amorphous In-Ga-Zn oxide (In:Ga:Zn = 3:2:1), O atom (bonded to 1 In, 1 Ga and 2 Zn; 3.97 Å from the defect) at interstitial H (charge +1; as a hydroxyl; nearest metals Ga at 2.2 Å, Ga at 2.4 Å, Zn at 2.5 Å, In at 3.0 Å and In at 3.0 Å) / HSE06 on r2SCAN geometries (remark: such values missed their lab check; a learned potential made the glass; the sign means little, as η is near 1) / quadrupole coupling C_Q of ¹⁷O: 1.50 MHz
amorphous In-Ga-Zn oxide (In:Ga:Zn = 1:4:1), O atom (bonded to 1 In and 2 Ga at 1.85 to 2.27 Å), defect-free, quenched sample 3 / LAK on r2SCAN geometries (remark: such values missed their lab check; a learned potential made the glass; the sign means little, as η is near 1) / quadrupole coupling C_Q of ¹⁷O: -5.88 MHz
amorphous Ga-Zn oxide (Ga:Zn = 1:1), O atom (bonded to 1 Ga and 2 Zn; to 2 Ga and 2 Zn without the defect; 3.27 Å from the defect) at an O vacancy holding one H (charge +1; as H on metal; the missing O was bonded to 1 Ga and 2 Zn; nearest metals Ga at 1.7 Å, Zn at 2.0 Å, Zn at 2.2 Å, Zn at 2.9 Å and Zn at 3.8 Å) / HSE06 on r2SCAN geometries (remark: such values missed their lab check; a learned potential made the glass) / quadrupole coupling C_Q of ¹⁷O: 3.10 MHz
a-InGaZnO (In:Ga:Zn = 2:3:1), O atom (bonded to 2 In and 1 Ga; 2.82 Å from the defect) at an O vacancy (charge 0; the missing O was bonded to 1 In and 2 Ga; nearest metals Ga at 1.6 Å, In at 1.7 Å, Ga at 2.2 Å, Zn at 2.9 Å and In at 3.1 Å) / r²SCAN (remark: such values missed their lab check; a learned potential made the glass) / quadrupole coupling C_Q of ¹⁷O: 5.90 MHz / field-gradient asymmetry η: 0.51
a-InGaO (In:Ga = 1:5), O atom (bonded to 3 Ga; 3.23 Å from the defect) at an O vacancy (charge +2; the missing O was bonded to 1 In and 2 Ga; nearest metals Ga at 2.1 Å, In at 2.3 Å, Ga at 3.1 Å, Ga at 3.5 Å and In at 3.6 Å) / LAK on r2SCAN geometries (remark: such values missed their lab check; a learned potential made the glass) / quadrupole coupling C_Q of ¹⁷O: 4.80 MHz
a-InGaZnO (In:Ga:Zn = 1:3:6), O atom (bonded to 1 Ga and 3 Zn; 3.22 Å from the defect) at an O vacancy (charge +2; the missing O was bonded to 1 Ga and 3 Zn; nearest metals Zn at 1.7 Å, Ga at 2.3 Å, Ga at 2.6 Å, Zn at 2.8 Å and Zn at 2.8 Å) / LAK on r2SCAN geometries (remark: such values missed their lab check; a learned potential made the glass; includes a lasting rearrangement of the glass; the sign means little, as η is near 1) / quadrupole coupling C_Q of ¹⁷O: 3.49 MHz
a-GaZnO (Ga:Zn = 5:1), O atom (bonded to 3 Ga; 3.88 Å from the defect) at interstitial H (charge +1; as a hydroxyl; nearest metals Ga at 2.4 Å, Ga at 2.5 Å, Ga at 2.9 Å, Ga at 3.1 Å and Zn at 3.3 Å) / r²SCAN (remark: such values missed their lab check; a learned potential made the glass; the sign means little, as η is near 1) / quadrupole coupling C_Q of ¹⁷O: 4.76 MHz / field-gradient asymmetry η: 0.92
a-InGaO (In:Ga = 1:2), O atom (bonded to 3 Ga; 3.88 Å from the defect) at interstitial H (charge -1; as H on metal; nearest metals Ga at 1.6 Å, Ga at 2.0 Å, Ga at 2.9 Å, Ga at 3.0 Å and In at 3.1 Å) / HSE06 on r2SCAN geometries (remark: such values missed their lab check; a learned potential made the glass; usually not the lowest form at this charge) / quadrupole coupling C_Q of ¹⁷O: 6.68 MHz
a-GaZnO (Ga:Zn = 2:1), O atom (bonded to 1 Ga and 2 Zn; 3.25 Å from the defect) at interstitial H (charge -1; as H on metal; nearest metals Ga at 1.6 Å, Zn at 2.1 Å, Zn at 2.8 Å, Ga at 2.9 Å and Zn at 3.5 Å) / HSE06 on r2SCAN geometries (remark: such values missed their lab check; a learned potential made the glass; usually not the lowest form at this charge; includes a lasting rearrangement of the glass) / quadrupole coupling C_Q of ¹⁷O: 5.87 MHz
amorphous In-Ga-Zn oxide (In:Ga:Zn = 5:1:3), O atom (bonded to 3 In and 1 Ga at 1.87 to 2.47 Å), defect-free, quenched sample 6 / r2SCAN with semicore states (remark: such values missed their lab check; a learned potential made the glass) / quadrupole coupling C_Q of ¹⁷O: -2.64 MHz
a-InZnO (In:Zn = 1:5), O atom (bonded to 3 Zn; to 4 Zn without the defect; 3.88 Å from the defect) at an O vacancy (charge +2; the missing O was bonded to 4 Zn; nearest metals Zn at 1.7 Å, Zn at 2.4 Å, Zn at 2.7 Å, Zn at 2.9 Å and In at 3.1 Å) / r²SCAN (remark: such values missed their lab check; a learned potential made the glass; includes a lasting rearrangement of the glass) / quadrupole coupling C_Q of ¹⁷O: 3.47 MHz / field-gradient asymmetry η: 0.86
amorphous In-Ga-Zn oxide (In:Ga:Zn = 4:1:1), O atom (bonded to 2 In and 2 Ga; 2.70 Å from the defect) at an O vacancy (charge 0; the missing O was bonded to 2 In and 1 Ga; nearest metals Ga at 1.6 Å, In at 1.8 Å, In at 2.5 Å, In at 3.3 Å and In at 3.5 Å) / HSE06 on r2SCAN geometries (remark: such values missed their lab check; a learned potential made the glass) / quadrupole coupling C_Q of ¹⁷O: -1.74 MHz